Calculated properties

Crystal	Space group	System	Method	Remark	Result
Y2Au4Zn5	Fmmm	neutral Zn vacancy (site 1 of 3), 33-atom cell	DFT (PBEsol)	-	mean density of states in a window of roughly ±0.4 eV centred on EF 0.371 states/eV per atom
Sr2Pt3AuSi4	P-4m2	V_Si^{0} (site 2 of 3), 40-atom cell	DFT (PBEsol)	-	mean density of states in a window of roughly ±0.4 eV centred on EF 0.466 states/eV per atom
IrGe2	Fm-3m	Si_Ge, 1 in 16	rev-vdW-DF2	-	mean density of states in a window of roughly ±0.4 eV centred on EF 0.441 states/eV per atom
IrO2	Pa-3	Se_Ir, 12.5% Se	HSE06 hybrid DFT	-	mean density of states in a window of roughly ±0.4 eV centred on EF 0.326 states/eV per atom
Ru2Al11Pb	P1	far pair	HSEsol+SOC	doubtful: the average over energy may be far from the value at the Fermi level itself, and can even change the other way	mean density of states in a window of roughly ±0.4 eV centred on EF 0.239 states/eV per atom
Co2AuSe4	I41/amd	Cl_Se, 1 in 16	SG4	-	mean density of states in a window of roughly ±0.4 eV centred on EF 0.447 states/eV per atom
Mg3Y3CuZnAl	P-6	-	r2SCAN meta-GGA	-	mean density of states in a window of roughly ±0.4 eV centred on EF 0.698 states/eV per atom
IrPtGe4	I41/amd	-	r2SCAN meta-GGA	-	mean density of states in a window of roughly ±0.4 eV centred on EF 0.243 states/eV per atom
W6IrCo	Pm-3	-	DFT (PBEsol)	-	mean density of states in a window of roughly ±0.4 eV centred on EF 1.083 states/eV per atom; spin polarization ratio near the Fermi energy -3.27 %; largest atomic spin magnetic moment 0.473 Bohr magnetons
HfCoGe	P4/nmm	V_Co^{0}, 24-atom cell	DFT-LDA	-	mean density of states in a window of roughly ±0.4 eV centred on EF 0.727 states/eV per atom
Hf3Ti4CN6	R3m	Sn_Ti (site 3 of 4), 8.33% Sn	r2SCAN meta-GGA	-	mean density of states in a window of roughly ±0.4 eV centred on EF 0.349 states/eV per atom
GdCu5	F-43m	Mn substituting for Cu (6-fold site), 1 in 20	DFT (PBEsol)	-	mean density of states in a window of roughly ±0.4 eV centred on EF 0.497 states/eV per atom; spin polarization ratio near the Fermi energy -12.08 %; total magnetization of the cell 31.74 Bohr magnetons; largest atomic spin magnetic moment 6.811 Bohr magnetons
NbW3Se7Te	P3m1	-	HSE06 hybrid DFT	-	mean density of states in a window of roughly ±0.4 eV centred on EF 0.221 states/eV per atom
MgZrRhNi	F-43m	-	AM05	-	mean density of states in a window of roughly ±0.4 eV centred on EF 0.667 states/eV per atom
Ni7Sn	P-6m2	Pt substituting for Ni (site 1 of 3), 1 in 21	HSE06 hybrid DFT	-	mean density of states in a window of roughly ±0.4 eV centred on EF 0.341 states/eV per atom; spin polarization ratio near the Fermi energy -22.82 %; total magnetization of the cell 14.72 Bohr magnetons; largest atomic spin magnetic moment 0.909 Bohr magnetons
Zr2TiTe6	-	V_Te^{0} (next to 2 Ti and 1 Zr) in a sheet, 27-atom cell	HSE06 hybrid DFT	-	mean density of states in a window of roughly ±0.4 eV centred on EF 0.320 states/eV per atom
Au3Ag3Ga	P63/m	Cd substituting for Ga, 1 in 4	BEEF-vdW	-	mean density of states in a window of roughly ±0.4 eV centred on EF 0.294 states/eV per atom
Mg3Ni2Ga	Fd-3m	V_Ga^{0}, 24-atom cell	r2SCAN meta-GGA	-	mean density of states in a window of roughly ±0.4 eV centred on EF 0.527 states/eV per atom
AgCu7	Fmmm	Au_Ag, 1 in 4	r2SCAN+SOC	-	mean density of states in a window of roughly ±0.4 eV centred on EF 0.286 states/eV per atom
Ta3W5C3N5	Pm	V_N^{0} (site 3 of 5), 32-atom cell	DFT (PBEsol)	-	mean density of states in a window of roughly ±0.4 eV centred on EF 0.447 states/eV per atom
V3Ni	Pm-3n	-	r2SCAN+SOC	-	mean density of states in a window of roughly ±0.4 eV centred on EF 1.279 states/eV per atom
Ag2Cu2O3	Fddd	-	DFT (PBEsol)	-	mean density of states in a window of roughly ±0.4 eV centred on EF 0.421 states/eV per atom; spin polarization ratio near the Fermi energy 7.24 %; largest atomic spin magnetic moment 0.156 Bohr magnetons
Si3CGe2	Imm2	C_i^{0}, 30-atom cell	r2SCAN meta-GGA	-	mean density of states in a window of roughly ±0.4 eV centred on EF 0.089 states/eV per atom
RuB2	Pmmn	Mo substituting for Ru, 1 in 8	LAK	doubtful: the average over energy may be far from the value at the Fermi level itself, and can even change the other way	mean density of states in a window of roughly ±0.4 eV centred on EF 0.185 states/eV per atom
ScNi4Cu	F-43m	V_Cu^{0}, 24-atom cell	DFT-LDA	-	mean density of states in a window of roughly ±0.4 eV centred on EF 0.974 states/eV per atom
AuLi4	I4/m	-	r2SCAN meta-GGA	-	mean density of states in a window of roughly ±0.4 eV centred on EF 0.324 states/eV per atom
HfCoSi	Pnma	-	HSE06 hybrid DFT	-	mean density of states in a window of roughly ±0.4 eV centred on EF 0.456 states/eV per atom
W2Ir5Pt	Amm2	Ag_Ir (site 2 of 3), 1 in 20	r2SCAN meta-GGA	-	mean density of states in a window of roughly ±0.4 eV centred on EF 0.658 states/eV per atom
Y2Ni4Ge3Si	P-4m2	neutral Ge-on-Ni antisite (site 1 of 3), 30-atom cell	r2SCAN meta-GGA	-	mean density of states in a window of roughly ±0.4 eV centred on EF 0.419 states/eV per atom
Nb2NiSi2	Immm	vanadium at the niobium position, 12.5% V	DFT (PBEsol)	-	mean density of states in a window of roughly ±0.4 eV centred on EF 0.387 states/eV per atom
NiZnGa	P42/mmc	V_Ni^{0}, 24-atom cell	HSE06 hybrid DFT	-	mean density of states in a window of roughly ±0.4 eV centred on EF 0.262 states/eV per atom
NbMo4Pt2Cu	P-4m2	-	HSE06 hybrid DFT	-	mean density of states in a window of roughly ±0.4 eV centred on EF 0.568 states/eV per atom